{"formula": "H interstitial in amorphous In-Sn-Zn-O (In:Sn:Zn = 3:1:2)", "xc": "r2SCAN + transition-state theory", "remark": "a learned potential made the glass; the activation energy is too high, to judge by measurements on In-Ga-Zn oxides", "sample-to-sample standard deviation of the diffusion activation energy, charge +1, 100–400 °C [eV]": 0.06}